DFT results

Cu$_{2}$Mg$_{2}$Sr$_{2}$BaP$_{4}$ (11-22) (P-3) | r2SCAN meta-GGA (remark: may be polar) | surface energy σ 0.8 J m-2
iron ruthenium iridium germanide FeRuIrGe (F-43m), (110) face | r2SCAN meta-GGA | electron work function 4.9 eV
neodymium telluride NdTe$_{2}$ (P4/nmm) | r²SCAN+rVV10 | crystal elongation from the Wulff construction 1.04 | Wulff shape flatness 1 | Wulff-averaged surface energy 0.53 J m-2 | formation energy E$_{f}$ of 5 nm NPs -1.357 eV/atom | {001} Wulff area fraction 19 %
Th2Ir2Pt4Ga (C2/m) | r2SCAN meta-GGA | atomic volume 19 Å³ per atom
ordered HfSn$_{0.5}$Si$_{0.5}$O$_{4}$ (I-42m) | r2SCAN meta-GGA | density 8.31 g/cm^3 | cohesive energy per atom 6.62 eV/atom
Ta2Os (I4/mmm), (103) surface | r2SCAN meta-GGA | electron work function 4.6 eV
Sr-Bi compound SrBi$_{3}$ (Pm-3m) | r²SCAN+rVV10 | formation enthalpy -0.5 eV/atom
Co$_{3}$GeSi$_{5}$ (P-3m1) | r2SCAN meta-GGA | bulk modulus B$_{0}$ 183 GPa